{"compound": "intermetallic RhPtAl2", "space_group": "Fm-3m", "method": "RPA@r2SCAN", "heat of formation [eV atom⁻¹]": -1.00}
{"compound": "cubic perovskite barium metasilicate", "method": "GAM", "volume per atom [Å3/atom]": 11.4}